- monoclinic As3 Sc3 Sr1 [C2/m]: DFT-r2SCAN (remark: the magnetic order is undecided) magnetic moment 0.02 Bohr magnetons per atom